Computed values

rhombohedral BiAlO3 by PBE (remark: doubtful: it includes the strain energy of another functional's geometry) -> E_f -2.0 eV/atom
Pb2BiTaO6 in P4/mmm by PBE -> E_f -1.5 eV/atom
HfTaNbC3 in I4mm by SevenNet-l3i5 (machine-learned potential) -> E_f -0.7 eV/atom
Co2TiO4 in Imma by PBE+U -> E_f -2.3 eV/atom [expt.: Co2TiO4 (Fd-3m): formation enthalpy -1447 kJ/mol (298 K)]
ScTaReZn in F-43m by MACE-MPA-0 (machine-learned potential) -> E_f -0.2 eV/atom
In5AlN6 in Cm by PET-OMAD-S (machine-learned potential) -> E_f -0.2 eV/atom
Hf2ZrGeO8 in C2/m by r²SCAN+rVV10 (remark: doubtful: it includes the strain energy of another functional's geometry) -> E_f -3.2 eV/atom
In4Ga3As7 in R3m, ordered R3m structure with 43% unlike-atom pairs by PET-OMAD-S+D3(BJ) (machine-learned potential) -> E_f -0.2 eV/atom
Co3Pd in Pmmm by PBEsol -> E_f 0.1 eV/atom
Zr5NbC3N3 in P3m1 by r2SCAN (remark: doubtful: it includes the strain energy of another functional's geometry) -> E_f -1.5 eV/atom
Hf2TiC2N in P-3m1 by PBEsol -> E_f -1.3 eV/atom
Hg3SeTe2 in P3m1 by LDA -> E_f -0.1 eV/atom
HfPtS4 in C2/m by LDA (remark: doubtful: it includes the strain energy of another functional's geometry) -> E_f -1.1 eV/atom
GaBiO2Te in I4mm by MACE-MPA-0 (machine-learned potential) -> E_f -1.0 eV/atom
HfWVC2 in R3m by LDA (remark: doubtful: it includes the strain energy of another functional's geometry) -> E_f -0.5 eV/atom
rock-salt HgO in Fm-3m by LDA -> E_f -0.7 eV/atom [expt.: HgO (montroydite (red, orthorhombic), Pnma): formation enthalpy -90.83 kJ/mol (298.15 K)]
AuCu3As2 in P-4m2 by SCAN (remark: doubtful: it includes the strain energy of another functional's geometry) -> E_f 0.1 eV/atom
orthorhombic GeSe by MACE-MPA-0 (machine-learned potential) (remark: doubtful: it includes the strain energy of another functional's geometry) -> E_f -0.2 eV/atom [expt.: formation enthalpy -50.3 kJ/mol (298.15 K, fluorine combustion calorimetry)]
Cs4Si3S3 in Fmm2 by PBEsol -> E_f -0.6 eV/atom
VNi3Si4 in Pm by MACE-MPA-0 (machine-learned potential) -> E_f -0.4 eV/atom
RuNi3CuAl5 in P4mm by LDA (remark: doubtful: it includes the strain energy of another functional's geometry) -> E_f -0.6 eV/atom
WS3 in Cmcm by LDA -> E_f -0.2 eV/atom
K2TaNbO6 in Fm-3m by PBEsol (remark: doubtful: it includes the strain energy of another functional's geometry) -> E_f -2.7 eV/atom
ordered Hf0.5Zr0.5C in Cm by LDA (remark: doubtful: it includes the strain energy of another functional's geometry) -> E_f -1.0 eV/atom
ordered MoGe0.5Sn0.5 in P3m1 by SevenNet-l3i5 (machine-learned potential) -> E_f 0.3 eV/atom
InBAlN3 in P3m1 by PET-OMat-S (machine-learned potential) -> E_f -0.4 eV/atom
NaBr2Cl in P4/mmm by PBEsol -> E_f -1.0 eV/atom
InSb in Pmmn by MACE-MPA-0 (machine-learned potential) -> E_f 0.0 eV/atom [expt.: InSb (cubic, F-43m): formation enthalpy -30.5 kJ/mol (298 K)]
ZrCrMnOs in I-4m2 by PET-OMat-S (machine-learned potential) -> E_f 0.0 eV/atom
LaScO3 in P3m1 by PBE -> E_f -3.3 eV/atom
Sn2S2SeTe in P3m1 by PBE+D3(BJ) -> E_f -0.3 eV/atom
YScAlN3 in Imm2 by PBE (remark: doubtful: it includes the strain energy of another functional's geometry) -> E_f -1.5 eV/atom